Relaxed structures from a DFT study of the step O-Mo(NMe2)3* → O-MoH(NMe2)2* + MeN=CH2 (earlier: Mo(NMe2)4 binds at O-H and loses NMe2 as HNMe2) on α-cristobalite SiO2(101) with 4.9 single silanols per nm²

They can include metastable forms, forms that only their symmetry keeps from distorting, and reference structures, such as a clean host or a free molecule. Many lattices were held, and may come from another functional. Learned potentials proposed many of the starting structures, and made any amorphous part.

A slab (4 C, 28 H, 1 Mo, 2 N, 64 O and 32 Si atoms), relaxed in r2SCAN+rVV10 with the first 40 atoms held:
131
Lattice="12.8567 0 0 -2.0524 12.6918 0 0 0 23" pbc="T T F"
H 7.08 2.814 4.75
H 3.353 5.987 4.75
H -0.375 9.16 4.75
H 8.755 12.333 4.75
H 1.73 0.184 5.224
H 10.859 3.357 5.224
H 7.132 6.53 5.224
H 3.405 9.703 5.224
O 5.86 1.102 6.082
Si 6.589 2.542 6.105
O 2.133 4.275 6.082
Si 2.862 5.715 6.105
O 11.262 7.448 6.082
Si -0.866 8.888 6.105
O 7.535 10.621 6.082
Si 8.264 12.061 6.105
O 9.266 0.518 6.524
O 5.539 3.691 6.524
O 1.812 6.864 6.524
O 10.942 10.037 6.524
Si 2.254 0.294 6.593
O 0 2.816 6.648
Si 11.383 3.467 6.593
O 9.129 5.989 6.648
Si 7.656 6.64 6.593
O 5.402 9.162 6.648
Si 3.929 9.813 6.593
O 1.675 12.335 6.648
O 2.383 1.84 7.04
O 11.512 5.013 7.04
O 7.785 8.186 7.04
O 4.058 11.358 7.04
Si 5.232 0.017 7.095
Si 1.505 3.19 7.095
Si 10.634 6.363 7.095
Si 6.907 9.536 7.095
O 7.806 2.577 7.164
O 4.078 5.75 7.164
O 0.351 8.923 7.164
O 9.48 12.096 7.164
Si 9.104 1.719 7.601
O 10.41 2.671 7.617
Si 5.381 4.895 7.599
O 6.682 5.851 7.614
Si 1.65 8.064 7.605
O 2.953 9.019 7.616
Si 10.774 11.239 7.598
O -0.772 12.186 7.62
O 5.232 0.627 8.597
O 1.542 3.793 8.592
O 10.691 7.01 8.569
O 6.951 10.177 8.573
O 8.891 1.151 9.097
O 5.214 4.325 9.098
O 1.455 7.484 9.102
O 10.506 10.677 9.088
O 9.315 5.247 9.935
O 5.496 8.486 9.949
O 0.169 2.068 10.032
Si 10.044 6.691 10.004
Si 6.294 9.894 10.014
Si 4.63 0.371 10.078
Si 0.927 3.502 10.053
O 1.782 11.648 10.055
O -0.124 4.685 10.4
O 8.971 7.842 10.36
O 5.283 11.09 10.382
O 3.63 1.573 10.486
Si 9.432 1.311 10.614
Si 5.732 4.54 10.618
Si 1.952 7.657 10.635
Si 11.055 10.783 10.602
O 10.903 0.662 10.749
O -0.33 10.131 10.668
O 7.206 3.919 10.835
O 3.436 7.053 10.834
O 9.574 2.864 11.043
O 5.852 6.106 11.005
Si 12.428 1.029 11.127
Si 8.756 4.254 11.095
O 11.204 6.72 11.131
Si 4.972 7.457 11.092
O 2.047 9.213 11.06
O 7.461 9.862 11.136
Si 1.168 10.569 11.096
O -1.662 12.319 11.107
O 5.823 0.364 11.17
O 2.089 3.546 11.172
Si -0.344 5.843 11.509
Si 8.764 8.978 11.494
Si 5.1 12.212 11.54
O 8.41 0.535 11.592
Si 3.448 2.757 11.59
O 4.695 3.781 11.58
O 0.932 6.834 11.587
O 10.052 9.955 11.57
O 8.969 4.992 12.54
O 12.551 1.725 12.593
O 5.137 8.169 12.554
O 1.201 11.205 12.575
H 9.872 4.948 12.888
O -0.708 5.161 12.946
H 6.036 8.185 12.909
O 8.456 8.26 12.926
H 8.672 7.318 12.979
H 4.767 10.562 12.989
O 4.952 11.509 12.994
O 3.369 2.223 13.109
H -0.33 4.29 13.115
H 0.266 1.268 13.241
H 2.694 1.553 13.363
H 1.349 0.514 14.134
H 10.192 11.886 14.091
H 9.933 10.129 14.195
Mo 0.443 11.918 14.164
H 4.884 0.315 14.335
H -1.071 8.676 14.543
N -0.981 10.784 14.719
C 10.43 10.988 14.658
C -0.682 9.445 15.223
H 0.397 9.307 15.321
C 4.787 0.155 15.416
H 10.026 11.1 15.673
H 3.54 12.173 15.725
N 1.426 12.282 15.733
H 4.915 1.127 15.904
H -1.147 9.286 16.206
C 1.176 12.069 17.143
H 0.191 11.625 17.281
H 1.938 11.405 17.572
H 3.267 0.33 17.685

A slab (4 C, 28 H, 1 Mo, 2 N, 64 O and 32 Si atoms), relaxed in rev-vdW-DF2 with the first 40 atoms held:
131
Lattice="12.8567 0 0 -2.0524 12.6918 0 0 0 23" pbc="T T F"
H 7.08 2.814 4.75
H 3.353 5.987 4.75
H -0.375 9.16 4.75
H 8.755 12.333 4.75
H 1.73 0.184 5.224
H 10.859 3.357 5.224
H 7.132 6.53 5.224
H 3.405 9.703 5.224
O 5.86 1.102 6.082
Si 6.589 2.542 6.105
O 2.133 4.275 6.082
Si 2.862 5.715 6.105
O 11.262 7.448 6.082
Si -0.866 8.888 6.105
O 7.535 10.621 6.082
Si 8.264 12.061 6.105
O 9.266 0.518 6.524
O 5.539 3.691 6.524
O 1.812 6.864 6.524
O 10.942 10.037 6.524
Si 2.254 0.294 6.593
O 0 2.816 6.648
Si 11.383 3.467 6.593
O 9.129 5.989 6.648
Si 7.656 6.64 6.593
O 5.402 9.162 6.648
Si 3.929 9.813 6.593
O 1.675 12.335 6.648
O 2.383 1.84 7.04
O 11.512 5.013 7.04
O 7.785 8.186 7.04
O 4.058 11.358 7.04
Si 5.232 0.017 7.095
Si 1.505 3.19 7.095
Si 10.634 6.363 7.095
Si 6.907 9.536 7.095
O 7.806 2.577 7.164
O 4.078 5.75 7.164
O 0.351 8.923 7.164
O 9.48 12.096 7.164
Si 9.105 1.715 7.623
O 10.42 2.672 7.649
Si 5.383 4.89 7.621
O 6.692 5.852 7.646
Si 1.651 8.059 7.628
O 2.963 9.02 7.648
Si 10.775 11.235 7.62
O -0.763 12.186 7.652
O 5.233 0.638 8.609
O 1.547 3.803 8.603
O 10.695 7.021 8.579
O 6.954 10.19 8.583
O 8.874 1.138 9.127
O 5.2 4.309 9.128
O 1.444 7.469 9.134
O 10.488 10.662 9.117
O 0.161 2.059 10.049
O 9.308 5.239 9.953
Si 10.03 6.7 10.019
O 5.487 8.482 9.967
Si 6.28 9.908 10.028
Si 4.618 0.383 10.098
Si 0.915 3.51 10.07
O 1.776 11.642 10.075
O -0.16 4.694 10.401
O 8.934 7.854 10.358
O 5.247 11.105 10.385
O 3.594 1.586 10.497
Si 11.055 10.762 10.639
Si 9.434 1.293 10.653
Si 5.737 4.525 10.655
Si 1.957 7.639 10.677
O -0.327 10.082 10.692
O 10.906 0.612 10.776
O 7.21 3.867 10.868
O 3.444 7.008 10.872
O 5.896 6.101 11.043
O 9.615 2.855 11.088
Si 8.765 4.241 11.135
Si 4.985 7.446 11.131
O 2.081 9.204 11.111
Si 1.171 10.556 11.133
O 5.804 0.397 11.217
Si 12.434 1.015 11.165
O 2.067 3.577 11.217
O 11.186 6.754 11.17
O 7.445 9.9 11.173
O -1.63 12.305 11.153
Si -0.369 5.841 11.543
Si 8.737 8.976 11.525
Si 3.426 2.76 11.634
O 4.69 3.786 11.641
O 0.928 6.823 11.649
O 10.05 9.94 11.632
Si 5.076 12.21 11.58
O 8.406 0.529 11.654
O 12.547 1.729 12.638
O 8.97 4.998 12.588
O 5.152 8.171 12.603
O 1.184 11.207 12.621
H 9.887 4.953 12.935
O -0.764 5.131 12.977
H 8.626 7.278 12.995
H 6.063 8.161 12.961
O 8.393 8.228 12.951
H 4.787 10.508 13.009
O 4.908 11.477 13.031
H -0.39 4.243 13.131
O 3.343 2.21 13.16
H 0.255 1.257 13.3
H 2.685 1.501 13.405
H 1.277 0.454 14.219
Mo 0.422 11.894 14.223
H 9.902 10.096 14.285
H 10.153 11.872 14.253
H 4.884 0.314 14.401
H -1.086 8.629 14.568
N -0.992 10.743 14.796
C 10.411 10.944 14.776
H 0.413 9.25 15.327
C -0.677 9.389 15.263
C 4.776 0.149 15.489
H 10.029 11.009 15.814
H 3.533 12.16 15.808
N 1.409 12.272 15.796
H 4.9 1.127 15.987
H -1.119 9.204 16.262
C 1.149 12.054 17.208
H 0.156 11.607 17.343
H 1.915 11.385 17.645
H 3.237 0.322 17.757

A slab (4 C, 28 H, 1 Mo, 2 N, 64 O and 32 Si atoms), relaxed in PBEsol with the first 40 atoms held:
131
Lattice="12.8567 0 0 -2.0524 12.6918 0 0 0 23" pbc="T T F"
H 7.08 2.814 4.75
H 3.353 5.987 4.75
H -0.375 9.16 4.75
H 8.755 12.333 4.75
H 1.73 0.184 5.224
H 10.859 3.357 5.224
H 7.132 6.53 5.224
H 3.405 9.703 5.224
O 5.86 1.102 6.082
Si 6.589 2.542 6.105
O 2.133 4.275 6.082
Si 2.862 5.715 6.105
O 11.262 7.448 6.082
Si -0.866 8.888 6.105
O 7.535 10.621 6.082
Si 8.264 12.061 6.105
O 9.266 0.518 6.524
O 5.539 3.691 6.524
O 1.812 6.864 6.524
O 10.942 10.037 6.524
Si 2.254 0.294 6.593
O 0 2.816 6.648
Si 11.383 3.467 6.593
O 9.129 5.989 6.648
Si 7.656 6.64 6.593
O 5.402 9.162 6.648
Si 3.929 9.813 6.593
O 1.675 12.335 6.648
O 2.383 1.84 7.04
O 11.512 5.013 7.04
O 7.785 8.186 7.04
O 4.058 11.358 7.04
Si 5.232 0.017 7.095
Si 1.505 3.19 7.095
Si 10.634 6.363 7.095
Si 6.907 9.536 7.095
O 7.806 2.577 7.164
O 4.078 5.75 7.164
O 0.351 8.923 7.164
O 9.48 12.096 7.164
Si 9.107 1.718 7.618
O 10.419 2.672 7.637
Si 5.385 4.893 7.616
O 6.69 5.854 7.634
Si 1.652 8.063 7.624
O 2.96 9.022 7.636
Si 10.775 11.237 7.615
O -0.765 12.186 7.64
O 5.222 0.606 8.619
O 1.542 3.788 8.605
O 10.695 7.016 8.575
O 6.958 10.179 8.582
O 8.887 1.169 9.13
O 5.221 4.334 9.131
O 1.463 7.499 9.141
O 10.494 10.682 9.116
O 9.295 5.25 9.945
Si 10.027 6.701 10.01
O 5.445 8.51 9.957
Si 6.272 9.91 10.02
Si 4.617 0.382 10.114
O 0.154 2.067 10.069
Si 0.918 3.506 10.074
O 1.74 11.666 10.134
O 8.944 7.861 10.344
O -0.147 4.696 10.397
O 5.269 11.131 10.364
O 3.627 1.612 10.495
Si 11.022 10.786 10.648
Si 9.414 1.333 10.664
Si 5.72 4.571 10.665
Si 1.932 7.673 10.695
O -0.363 10.118 10.733
O 10.885 0.672 10.819
O 7.193 3.945 10.928
O 3.42 7.073 10.937
O 5.852 6.144 11.048
O 9.567 2.888 11.113
Si 4.965 7.498 11.147
O 2.022 9.229 11.148
O 5.803 0.382 11.225
Si 12.417 1.044 11.194
O 2.069 3.573 11.213
Si 8.754 4.29 11.155
O 11.183 6.75 11.153
O 7.425 9.877 11.168
Si 1.128 10.584 11.184
O -1.679 12.322 11.169
Si -0.377 5.84 11.528
Si 8.725 8.969 11.513
O 8.389 0.555 11.648
Si 3.433 2.774 11.632
O 4.673 3.823 11.637
O 0.908 6.829 11.642
O 10.013 9.957 11.625
Si 5.085 12.211 11.572
O 9.015 5.069 12.583
O 5.199 8.238 12.598
O 12.56 1.745 12.665
O 1.137 11.213 12.679
H 9.956 5.04 12.877
H 8.615 7.251 12.946
H 6.131 8.212 12.907
O 8.38 8.205 12.926
O -0.794 5.129 12.952
H 4.88 10.479 12.964
O 4.934 11.455 13.008
H -0.444 4.227 13.09
O 3.354 2.226 13.152
H 0.318 1.284 13.297
H 2.702 1.503 13.404
H 1.294 0.528 14.214
H 4.811 0.397 14.348
H 9.926 10.255 14.277
Mo 0.422 11.964 14.26
H 10.17 12.034 14.377
H -1.125 8.756 14.784
C 10.416 11.071 14.844
N -0.998 10.874 14.893
C 4.762 0.22 15.443
C -0.695 9.551 15.426
H 0.395 9.399 15.485
H 3.535 12.226 15.711
N 1.416 12.357 15.812
H 4.922 1.199 15.932
H 9.996 11.058 15.871
H -1.126 9.427 16.442
C 1.207 12.16 17.225
H 0.221 11.704 17.4
H 1.994 11.504 17.648
H 3.304 0.436 17.763
